Computed values

Calculations on La(111) on W-ended WC(0001) (tungsten carbide structure) with r2SCAN+rVV10 yield an interlayer distance at the interface of 2.73 angstrom. Calculations on Pt(001) on top of Ga2O3(100) (β-gallia structure) with r2SCAN+rVV10 yield an interlayer distance at the interface of 2.29 angstrom. Calculations on Al(001) on top of AlF3(10−10) (rhombohedral trifluoride type) with r2SCAN+rVV10 yield an interlayer distance at the interface of 2.85 angstrom. With r2SCAN+rVV10, we obtain for Tl(0001) on ZrSiO4(100) (zircon structure) an interlayer distance at the interface of 2.30 angstrom.